First-principles data

With MACE-MPA-0 (machine-learned potential), we obtain for MgYSn2 [P4/mmm, No. 123] (remark: without LO-TO splitting) a highest-frequency Γ mode without LO–TO splitting of 200 cm⁻¹.
In experiments on unstrained GaSe (ε, P-6m2), the highest zone-centre phonon is 308 cm⁻¹ (298 K, A1' mode, Raman). Calculations on 4H-GaSe (under uniaxial strain of +2% in the [11-20] direction) with CHGNet 0.3.0+D3(BJ) (machine-learned potential) (remark: without LO-TO splitting) yield a highest-frequency Γ mode without LO–TO splitting of 204 cm⁻¹.
With DFT (r2SCAN), we obtain for B3AlP2Sb2 [P3m1, No. 156] (remark: without LO-TO splitting) a highest-frequency Γ mode without LO–TO splitting of 691 cm⁻¹.
With DFT (r2SCAN), we obtain for NiCu [R-3m, No. 166] (remark: without LO-TO splitting) a highest-frequency Γ mode without LO–TO splitting of 273 cm⁻¹.
With DFT-PBEsol, we obtain for NaLi2LaSb2 [P-3m1, No. 164] (remark: without LO-TO splitting) a highest-frequency Γ mode without LO–TO splitting of 353 cm⁻¹.
With DFT (r2SCAN), we obtain for RbAg2AuS2 [C2/m, No. 12] ((010) plane strained biaxially by +1.6%, remaining dimensions unchanged) (remark: without LO-TO splitting) a highest-frequency Γ mode without LO–TO splitting of 344 cm⁻¹.
Calculations on HfS [I41md] with DFT-PBEsol (remark: without LO-TO splitting) yield a highest-frequency Γ mode without LO–TO splitting of 360 cm⁻¹.
Calculations on InGa2AlAs4 [Pmm2, No. 25] (+2.4% (100) biaxial strain) with DFT (r2SCAN) (remark: without LO-TO splitting) yield a highest-frequency Γ mode without LO–TO splitting of 361 cm⁻¹.
With MACE-MPA-0 (machine-learned potential), we obtain for Mg2Y [I4/mmm, No. 139] (remark: without LO-TO splitting) a highest-frequency Γ mode without LO–TO splitting of 207 cm⁻¹.
With r2SCAN+D4, we obtain for CaHOF [R3m, No. 160] (-0.8% (0001) biaxial strain) (remark: without LO-TO splitting) a highest-frequency Γ mode without LO–TO splitting of 3667 cm⁻¹.
With hybrid DFT (HSE06), we obtain for CsKPH [P3m1, No. 156] (remark: without LO-TO splitting) a highest-frequency Γ mode without LO–TO splitting of 2198 cm⁻¹.
With MEAM (force field), we obtain for hcp Ir [P63/mmc] (+1.2% biaxial strain in the (11-20) plane) (remark: without LO-TO splitting) a highest-frequency Γ mode without LO–TO splitting of 261 cm⁻¹.